DFT results

At the HSE06//r2SCAN+rVV10 level, the reaction O(surface) + H2S(g) → S(surface) + H2O(g) on initially bare α-MoO3(010), after replacing 0.8 O per nm² by S (1.29 nm² cell) (remark: not checked against measurements; the slab may be too thin) shows a mean reaction energy (from zero up to this coverage) of -0.06 eV.

At the transition-state theory on PBEsol with r2SCAN+rVV10's prefactor level, a single silver adatom on copper (100) subjected to 1.5% in-plane biaxial compression (remark: not checked against measurements) shows a rate per path of hopping in the easiest direction (25 °C) of 150000 s⁻¹, a rate per path of hopping in the easiest direction (100 °C) of 4.1e+06 s⁻¹, a rate per path of hopping in the easiest direction (250 °C) of 1.8e+08 s⁻¹ and a rate per path of hopping in the easiest direction (400 °C) of 1.5e+09 s⁻¹.

At the HSE06 on r2SCAN+rVV10 geometries level, h-BN-like ZnO with 25% Cd substitution on the cation sublattice, layers constrained to be planar (clamped to the wurtzite phase's (0001) plane at +2% biaxial strain, one quasi-random Zn36Cd12O48 cell) (remark: not checked against measurements) shows a highest filled level relative to the wurtzite film's (aligned at the anions) of 0.11 eV and a lowest empty level relative to the wurtzite film's (aligned at the anions) of 0.32 eV.

According to r2SCAN ΔSCF, As on Ga's site next to O on As's site in zinc-blende GaAs (F-43m) (charge -1, atom: As with 3 As at 2.50 to 3.03 Å, 1 Ga at 2.67 Å and 1 O at 2.75 Å, part of the defect) (remark: such values missed their lab check; one k-point can split like atoms by about 0.3 eV) has a core-level As 3d binding-energy shift (relative to the perfect crystal) of 0.13 eV, an initial-state part of the As 3d shift (relative to the perfect crystal) of 0.32 eV and a final-state (screening) part of the As 3d shift (relative to the perfect crystal) of -0.19 eV.